With HSE06 hybrid DFT, we obtain for ZnCu2SiS2Se2 in Fmm2 (external pressure of 4 GPa) a volume of 19 Å³/atom. With DFT (PBEsol), we obtain for GaZnMg4 in P4/mmm (uniaxial strain ∥ [100]: +1.5%) a volume of 20 Å³/atom.